{"formula": "gas-phase reaction Co(EtCp)2 → Co + [CH3][CH2][C]1[CH][CH][CH]([CH]2[CH][CH][CH][C]2[CH2][CH3])[CH]1", "xc": "ωB97M-V//PBE0-D3(BJ)", "remark": "not checked against measurements; a ground state's spin is unsure", "ΔrH(298 K) [kJ/mol]": 378.4}
{"formula": "initially bare Mo(110), after adsorbing 7.2 Cl per nm²", "case": "reaction Cl(g) → Cl(surface), 0.84 nm² cell", "xc": "rev-vdW-DF2//r2SCAN+rVV10", "remark": "r2SCAN+rVV10 missed its lab check", "mean ΔE_rxn from zero up to this coverage [eV]": -4.30}
{"formula": "a free-standing (001) film of 3 cation layers cut from rutile (P42/mnm) TiO2", "case": "bare, held to its symmetry", "xc": "HSE06 on r2SCAN+rVV10 geometries", "remark": "not checked against measurements; these methods wrongly put other TiO2 phases below rutile; keeps its phase only while its symmetry is held", "energy difference ΔE relative to the bulk tetragonal rutile (P42/mnm) phase [meV per cation]": 1885.5}
{"formula": "initially bare wurtzite ZnO(101̄0) after substituting 2 Cl for each of 6.0 O per nm²", "case": "reaction O(surface) + Cl2(g) → 2 Cl(surface) + 1/2 O2(g), A = 1.34 nm² per surface cell", "xc": "RPBE//r2SCAN+rVV10", "remark": "not checked against measurements", "mean ΔE_rxn from zero up to this coverage [eV]": -1.09}
{"formula": "Ge-substituted rutile TiO₂ (1 Ge_Ti per 8-f.u. cell)", "case": "(110) film with the in-plane lattice parameters of RuO₂, Cm symmetry, ideal rutile axes ordered a ≤ b, one domain, cell shape and volume fixed, 0 K", "xc": "r2SCAN+rVV10 with PBEsol's Born charges and ε∞", "remark": "this method missed its lab check; for one orientation of the dopants; the cell is polar, so this may be a frozen ferroelectric's response; undoped rutile TiO2 comes out much too soft", "through-thickness large-signal dielectric constant κ for a ±1 MV/cm field swing": 143, "field-induced polarization perpendicular to the film at 1 MV/cm, for the stiffer field polarity [μC cm⁻²]": 10.37, "stored energy density U (E = 1 MV/cm, out of plane, stiffer polarity) [J/cm³]": 4.67}
{"formula": "the first transition state in the aqueous cleavage of the Si-O bond of Si(OH)2-O in the ring Si(OH)2O(SiH2O) (a cluster model of strained SiO2) by water", "case": "3 further explicit waters, in pure water, associative path; at this point: Si-O forms", "xc": "B3LYP-D4/C-PCM", "Si–O(leaving group) distance [Å]": 1.696, "magnitude of the imaginary frequency ν‡ [cm-1]": 51, "Si-O distance (forming bond) [Å]": 2.621, "angle between the forming bond and the leaving-group bond [°]": 81}
{"formula": "zinc-blende AlAs", "sg": "F-43m", "case": "interstitial P", "xc": "r2SCAN", "remark": "the guest may have taken a host atom's site", "shortest P–As separation, defect charge +1 [Å]": 2.31}
{"formula": "gaseous YCl3(AsH3)", "case": "name: (arsine)trichloroyttrium", "xc": "ωB97X-D3(BJ)", "central atom–ligand distance d(Y–Cl) [Å]": 2.451, "Y–As interatomic distance [Å]": 2.898, "smallest As–Y–Cl bond angle [°]": 91, "widest As–Y–Cl angle [°]": 93, "chlorine–yttrium–chlorine angle [°]": 120}
{"formula": "gas-phase reaction V(OtBu)4 → V(OH)(OtBu)3 + Me2C=CH2", "xc": "transition-state theory on ωB97M-V", "remark": "not checked against measurements", "decadic logarithm of k∞ in s⁻¹ at a temperature of 200 °C": -10.7, "decadic logarithm of k∞ in s⁻¹ at a temperature of 300 °C": -6.3, "decadic logarithm of k∞ in s⁻¹ at a temperature of 400 °C": -3.2}
{"formula": "H/Si(110)", "case": "reaction GaCl3(g) + H* → GaCl2* + HCl(g) (exchange with a surface group; the two bonds swap partners) at a surface Si atom, lateral cell area of 1.25 nm²", "xc": "HSE06-D3(BJ)//r2SCAN+rVV10", "remark": "not checked against measurements; a higher saddle may lie on the way; other bonds change too", "transition-state energy relative to the adsorbed state [eV]": 1.49, "saddle-point energy relative to the separated reactants [eV]": 0.78, "Eb,rev referenced to the adsorbed products [eV]": 0.96, "ΔE‡_overall, largest rise from any state to a subsequent one, desorption step included [eV]": 1.49}
{"formula": "monoclinic zirconium oxide", "case": "(Ta_Zr–C_O) defect complex, charge -1, at a 4-fold site of O, C1 symmetry, local vibrational mode: the only one, mainly a stretch of Ta-C", "xc": "PBEsol at r2SCAN's lattice", "remark": "its lab check passed, but had no case like this", "ω_harm [cm-1]": 856}
{"formula": "InGaZnO4", "sg": "P2/m", "case": "Si on Ga's site next to a vacancy of Ga, Ga and Zn ordered in rows, charge -1, spin 1/2, about C1 symmetry, nucleus: O with 1 Ga at 1.89 Å and 1 Zn at 2.00 Å, with the most spin", "xc": "HSE06", "remark": "this charge is never the stable one", "isotropic hyperfine parameter a for ¹⁷O [MHz]": -45.3, "¹⁷O axial hyperfine parameter b with A∥ = a + 2b [MHz]": -122, "¹⁷O NQCC [MHz]": -13.2, "η": 0.44, "integrated spin magnetization in the atom's Voronoi volume [electrons]": 0.807, "spin-up minus spin-down s occupation in the atom's PAW sphere [electrons]": 0.012}
{"formula": "loss of one H atom from adsorbed CH₃OH to the Co/Si-terminated CoSi(100) surface, leaving CH₂OH* and H*", "xc": "harmonic transition-state theory on rev-vdW-DF2", "remark": "this method missed its lab check on barriers", "base-10 logarithm of the forward reaction rate constant in s⁻¹ at 200 °C": 4.1, "base-10 logarithm of the forward reaction rate constant in s⁻¹ at 300 °C": 5.6, "base-10 logarithm of the forward reaction rate constant in s⁻¹ at 400 °C": 6.7, "log10(k_rev/s⁻¹) at 300 °C, per site at unit coverages": 9.1, "log10 of the reaction probability per incident gas molecule at 300 °C": -3.9}
{"formula": "the reaction SiH2F* → SiH2* + F* on Si-terminated Mo5Si3(110)", "xc": "rev-vdW-DF2", "remark": "this method missed its lab check", "activation barrier relative to the adsorbed reactant [eV]": 1.14}
{"formula": "monoclinic HfO2", "sg": "P21/c", "case": "interstitial Mo, net spin 1 μB at charge +3 and 2 μB at charge +2, in a metastable form at charge +3", "xc": "HISS", "remark": "the host also self-traps holes; such values missed their lab check", "vertical photoluminescence energy for hole capture at charge +2 [eV]": 2.05, "E_opt (vertical), hole photoionization to the valence band from charge +3 [eV]": 4.11}
{"formula": "gas-phase dissociation YCp⁺ → Y⁺ + Cp", "xc": "ωB97M-V//ωB97X-D3(BJ)", "remark": "not checked against measurements; a ground state's spin is unsure; spin-contaminated", "ΔE_diss(0 K) [eV]": 4.67}
{"formula": "gas-phase dissociation SbH2Me → SbH2 + CH3", "xc": "B2GP-PLYP-D3(BJ)//ωB97X-D3(BJ)", "remark": "not checked against measurements", "bond dissociation energy D_0 [eV]": 2.32}
{"formula": "aqueous [Ce(HPO4)(H2O)8]⁺", "case": "tricapped trigonal prismatic, doublet, ligand bound by 1 phosphoryl O, protonated at phosphoryl O; ligand, in any protonation state: phosphate", "xc": "B3LYP-D4/C-PCM with no outer waters", "r(O–H) for the most positive H [Å]": 0.970, "ZPVE [kJ/mol]": 577.2, "coordination number of the Ce center": 9}
{"formula": "the reactant complex of the gas-phase ligand exchange IrF6 + AlH(CH3)2 → IrHF5 + Al(CH3)2F", "case": "quartet", "xc": "ωB97X-D3(BJ)", "interatomic distance R(Ir-F) for the bond cleaved during the reaction [Å]": 2.01, "Ir-F MBO (bond broken on reaction)": 0.44, "interatomic distance R(Al-H) for the bond cleaved during the reaction [Å]": 1.58, "Al-H MBO (bond broken on reaction)": 0.95, "r_Ir–H (bond formed during the reaction) [Å]": 3.89, "bond order (Mayer) of the Ir–H bond formed on going from reactants to products": 0.00}
{"formula": "rutile germanium oxide", "case": "Mg_Ge defect", "xc": "HSE06", "ZPL (e⁻ capture at q = -1) [eV]": 3.00, "dFC (electron capture, initial charge state -1) [eV]": 1.34, "mean phonon energy of the q → q − 1 electron-capture transition with q = -1 [meV]": 62, "Huang–Rhys factor (lower bound) for electron capture in the -1 charge state": 21.8, "classical electron capture barrier ΔEb (initial charge -1) [eV]": 0.51, "Eem (radiative e⁻ capture, initial charge -1) [eV]": 1.66}
{"formula": "SiMe3(OMe) adsorbed on β-Si3N4(0001) with 6.0 NH2 and 6.0 NH per nm²", "case": "coverage 0.67 per nm², intact", "xc": "rev-vdW-DF2//r2SCAN+rVV10", "remark": "not checked against measurements", "energy of adsorption, negative when adsorption is favorable [eV]": -0.43}
{"formula": "HCl adsorbate on a hydroxylated In₂O₃(111) surface (bixbyite structure) with a bridging OH coverage of 3.4 per nm²", "case": "molecular adsorption, coverage 0.56 nm⁻²", "xc": "RPA@PBEsol//r2SCAN+rVV10", "remark": "not checked against measurements; at best metastable, as a reacted form is lower in r2SCAN+rVV10", "energy of adsorption, negative when adsorption is favorable [eV]": -0.17}
{"formula": "TiN (100), bare", "case": "RuO4 adsorbed on a full inhibitor layer of thiophene (bound by thiophene → C4H3S* + ½ H2; 3.9 per nm²), less one molecule per cell,, 1.78 nm² supercell, gas pressure 10 Pa", "xc": "transition-state theory on rev-vdW-DF2//r2SCAN+rVV10", "remark": "not checked against measurements; its electronic state is in doubt; with estimated vibrations", "common logarithm of the fraction of sites occupied by the intact molecule at equilibrium at 250 °C, disregarding reactions": 0.0}
{"formula": "the gas-phase ion-pair formation e⁻ + HfCpBr → HfBr⁺ + Cp⁻ + e⁻", "xc": "PBE0-D3(BJ)//ωB97X-D3(BJ)", "remark": "not checked against measurements; a ground state's spin is unsure", "minimum energy thermochemically required for the reaction at 0 K [eV]": 9.85}